Pb2Sb3O9F [R-3]; HSE06+D3; calculated bandgap energy 3.8 eV